First-principles data

compound; space group; case; method; remark; result
α-NiMoO4; #12; substitutional Au on the Mo site (AuMo) (site 2 of 2), 1 of 4 replaced; BEEF-vdW; doubtful: it includes the strain energy of another functional's geometry; substitution energy 10.0 eV
HfI4; P-1; -; HSE06+D3(BJ); -; "computed widest gap near the Fermi level 2.989 eV; computed gap between filled and empty levels 2.989 eV"
La2CoAl8; #65; substitutional Hg on the Al site (HgAl) (site 3 of 3), 1 of 24 replaced; HSE06; -; density of states within about 0.4 eV of the Fermi level 0.278 states/eV per atom
HfNb2MoC4; #12; (010) surface plane, film 6.3 angstroms in thickness; r2SCAN; -; work function 3.9 eV
Ru2Pt5AgAl7; #8; neutral missing Ru atom (VRu) (site 1 of 2), 45-atom supercell; HSE06; -; density of states within about 0.4 eV of the Fermi level 0.417 states/eV per atom
cubic antiperovskite Ca3SnO; -; substitutional C on the O site (CO), 1 of 8 replaced; LDA; doubtful: it includes the strain energy of another functional's geometry; substitution energy 8.1 eV
Pt2Cu; #62; (001) surface plane, film 12.2 angstroms in thickness; r2SCAN; -; "mean distance to the nearest neighbour 2.603 Å; distance between the film's outermost nuclei 10.60 Å; shortest distance between two atoms 2.565 Å"
Ni3Au3Te8; R-3m; As substituting for Au (4-fold site), 1 in 6; r2SCAN; -; substitution energy 0.7 eV
TiMn2S6; C2/m; sheet, 2 layers; TM; -; "density of states within about 0.2 eV of the Fermi level 0.113 states/eV per atom; spin polarisation near the Fermi level -28.64 %; largest spin moment on one atom 2.873 μB"
BaCaAu2; P4/mmm; (110) surface, 10.6 Å film; r2SCAN+D4; -; surface energy 0.6 J/m²
UCu2As2; #164; (11-20) surface plane, film 4.0 angstroms in thickness; PBEsol; -; "density of states within about 0.2 eV of the Fermi level 1.433 states/eV per atom; spin polarisation near the Fermi level 91.39 %; largest spin moment on one atom 1.968 μB"
LaCoBC; #129; (001) surface plane, film 7.7 angstroms in thickness; HISS; doubtful: the cells may be in different spin or electronic states, so their differences needn't come from the stated change; "density of states within about 0.2 eV of the Fermi level 0.097 states/eV per atom; spin polarisation near the Fermi level -10.52 %; largest spin moment on one atom 1.425 μB"